DFT results

Crystal; Symmetry; Case; Functional; Electron affinity [eV]
CaMgF4(110); C2/c; t_film = 9.6 Å; HSE06; 0.88
LuPO4 (lutetium(III) phosphate); I41/a; (001) slab, t_film = 8.2 Å; HISS; 1.62